Computed values

Task: estimate the DFT-r2SCAN result for an O atom (bonded to 1 In and 2 Ga at 1.88 to 2.11 Å) in amorphous In-Ga-Zn oxide (In:Ga:Zn = 1:2:1) (defect-free, quenched sample 2) (remark: such values missed their lab check; a learned potential made the glass).
Answer: C_Q(¹⁷O) 4.25 MHz and asymmetry η_Q of the quadrupole coupling tensor 0.38

Q: What does HSE06 on r²SCAN geometries give for an O atom (bonded to 3 In and 1 Zn; 3.42 Å from the defect) at an O vacancy holding two H (charge 0; as two H on metals; the missing O was bonded to 2 In and 2 Zn; nearest metals Zn at 1.9 Å, In at 2.2 Å, Zn at 2.5 Å, In at 2.5 Å and Zn at 3.0 Å) in amorphous In-Ga-Zn oxide (In:Ga:Zn = 3:1:1) (remark: such values missed their lab check; a learned potential made the glass)?
A: The C_Q(¹⁷O) is 1.75 MHz.

Task: estimate the DFT-r2SCAN result for an O atom (bonded to 3 In; 3.81 Å from the defect) at an O vacancy holding one H (charge +1; as H on metal; the missing O was bonded to 4 In; nearest metals In at 2.0 Å, In at 2.5 Å, In at 2.6 Å, In at 3.0 Å and In at 3.7 Å) in a-In2O3 (remark: such values missed their lab check; a learned potential made the glass).
Answer: C_Q(¹⁷O) 5.11 MHz and asymmetry η_Q of the quadrupole coupling tensor 0.62

Task: estimate the DFT-r2SCAN result for an O atom (bonded to 1 Ga and 3 Zn; 3.52 Å from the defect) at an O vacancy holding one H (charge -1; as H on metal; the missing O was bonded to 1 In and 2 Zn; nearest metals In at 1.7 Å, Zn at 1.8 Å, Zn at 1.9 Å, Zn at 2.5 Å and Zn at 3.2 Å) in low-density amorphous InGaZnO4 (5.24 g/cm³) (remark: such values missed their lab check; a learned potential made the glass; metals trap two of the electrons, and in HSE06 such forms are almost never as stable as charge +1).
Answer: C_Q(¹⁷O) -3.04 MHz and asymmetry η_Q of the quadrupole coupling tensor 0.89

Task: estimate the HSE06 on r²SCAN geometries result for an O atom (bonded to 3 In; to 4 In without the defect; 2.84 Å from the defect) at an O vacancy holding one H (charge +1; as H on metal; the missing O was bonded to 3 In and 1 Ga; nearest metals In at 2.0 Å, Ga at 2.0 Å, In at 2.7 Å, In at 3.3 Å and Ga at 3.6 Å) in In-Ga-Zn oxide (amorphous, 2:1:1 metal atomic ratio) (remark: such values missed their lab check; a learned potential made the glass).
Answer: C_Q(¹⁷O) 5.22 MHz

Q: What does r²SCAN with semicore states give for an O atom (bonded to 2 In and 1 Zn at 2.05 to 2.20 Å) in In-Ga-Zn oxide (amorphous, 3:1:2 metal atomic ratio) (melt-quench model no. 2, without defects) (remark: such values missed their lab check; a learned potential made the glass)?
A: The C_Q(¹⁷O) is 3.23 MHz.

Task: estimate the LAK on r²SCAN geometries result for an O atom (bonded to 3 In and 1 Zn at 2.12 to 2.34 Å) in In-Ga-Zn oxide (amorphous, 2:2:1 metal atomic ratio) (melt-quench model no. 2, without defects) (remark: such values missed their lab check; a learned potential made the glass).
Answer: C_Q(¹⁷O) -2.45 MHz

Q: What does HSE06 on r²SCAN geometries give for an O atom (bonded to 4 Ga; 2.77 Å from the defect) at interstitial H (charge -1; as H on metal; nearest metals Ga at 1.6 Å, Ga at 2.8 Å, Ga at 2.9 Å, Ga at 3.0 Å and Ga at 3.2 Å) in amorphous Ga2O3 (remark: such values missed their lab check; a learned potential made the glass; usually not the lowest form at this charge)?
A: The C_Q(¹⁷O) is 3.32 MHz.

Q: What does DFT-r2SCAN give for an O atom (bonded to 2 In and 1 Ga; 3.87 Å from the defect) at an O vacancy holding one H (charge +1; as H on metal; the missing O was bonded to 1 In, 1 Ga and 2 Zn; nearest metals Ga at 1.7 Å, Zn at 2.1 Å, In at 2.5 Å, Zn at 2.8 Å and Zn at 3.5 Å) in In-Ga-Zn oxide (amorphous, 4:2:3 metal atomic ratio) (remark: such values missed their lab check; a learned potential made the glass)?
A: The C_Q(¹⁷O) is -4.30 MHz and the asymmetry η_Q of the quadrupole coupling tensor is 0.87.

Task: estimate the LAK on r²SCAN geometries result for an O atom (bonded to 3 In and 1 Zn; 3.11 Å from the defect) at an O vacancy holding one H (charge +1; as H on metal; the missing O was bonded to 1 In and 2 Zn; nearest metals In at 1.8 Å, Zn at 2.1 Å, Zn at 2.7 Å, In at 3.6 Å and In at 3.6 Å) in amorphous indium zinc oxide with an atomic In:Zn ratio of 5:1 (remark: such values missed their lab check; a learned potential made the glass).
Answer: C_Q(¹⁷O) -1.79 MHz

Q: What does LAK on r²SCAN geometries give for an O atom (bonded to 4 In; to 3 In without the defect; 3.80 Å from the defect) at an O vacancy holding one H (charge -1; as H on metal; the missing O was bonded to 3 In and 1 Ga; nearest metals In at 1.7 Å, Ga at 2.2 Å, In at 2.2 Å, Ga at 2.5 Å and Ga at 3.5 Å) in amorphous indium gallium oxide with an atomic In:Ga ratio of 2:1 (remark: such values missed their lab check; a learned potential made the glass; metals trap two of the electrons, and in HSE06 such forms are almost never as stable as charge +1)?
A: The C_Q(¹⁷O) is 3.07 MHz.

Task: estimate the HSE06 on r²SCAN geometries result for an O atom (bonded to 2 In, 1 Ga and 1 Zn; 3.98 Å from the defect) at interstitial H (charge -1; as a hydroxyl; nearest metals Ga at 2.3 Å, Ga at 2.4 Å, Ga at 2.5 Å, In at 2.5 Å and In at 2.8 Å) in amorphous In-Ga-Zn oxide (In:Ga:Zn = 2:3:1) (remark: such values missed their lab check; a learned potential made the glass; it may ionize in a larger cell; metals trap two of the electrons, and in HSE06 such forms are almost never as stable as charge +1).
Answer: C_Q(¹⁷O) -3.50 MHz